Simulation summary

Ti3Ir3Ge2Si in P3 (on the lattice of Ti3Co3Ge2Si) was studied in optB88-vdW, where its density of electronic states g(E) within roughly 0.2 eV on either side of the Fermi level equals 0.581 states/eV per atom.
tetragonal FePtCdPb in P4mm was studied in GGA-PBEsol, where its density of electronic states g(E) within roughly 0.2 eV on either side of the Fermi level equals 1.020 states/eV per atom, its ⟨v_F⟩ equals 2.618 10⁵ m/s, its spin polarization near the Fermi level equals -69.00 % and its highest spin moment of any atom equals 2.676 Bohr magnetons.
Within GGA-PBE, trigonal PdNi in P-3m1 (-3% (0001) biaxial strain, out-of-plane dimension fixed) is found to have a density of electronic states g(E) within roughly 0.2 eV on either side of the Fermi level of 1.811 states/eV per atom, a ⟨v_F⟩ of 2.326 10⁵ m/s, a spin polarization near the Fermi level of -71.26 % and a highest spin moment of any atom of 0.792 Bohr magnetons.
hexagonal La8Te in P-62m (+1.5% equibiaxial strain in (11-20)) was studied in rev-vdW-DF2, where its density of electronic states g(E) within roughly 0.2 eV on either side of the Fermi level equals 1.407 states/eV per atom.
rhombohedral Hf5CN4 in R-3m was studied in rSCAN, where its density of electronic states g(E) within roughly 0.2 eV on either side of the Fermi level equals 0.262 states/eV per atom.
Within GGA-PBEsol, tetragonal LaCo2GeSi in I4mm is found to have a density of electronic states g(E) within roughly 0.2 eV on either side of the Fermi level of 0.842 states/eV per atom.
Within optB88-vdW, MoSn2S6 in C2/m (-2% uniaxial strain along [100]) is found to have a density of electronic states g(E) within roughly 0.2 eV on either side of the Fermi level of 0.458 states/eV per atom, a spin polarization near the Fermi level of 43.58 % and a highest spin moment of any atom of 0.555 Bohr magnetons.
hexagonal TaMoAs2Cl2 in P-6m2 (cell parameters taken from TaMoP2Cl2) was studied in DFT-LDA, where its density of electronic states g(E) within roughly 0.2 eV on either side of the Fermi level equals 0.583 states/eV per atom.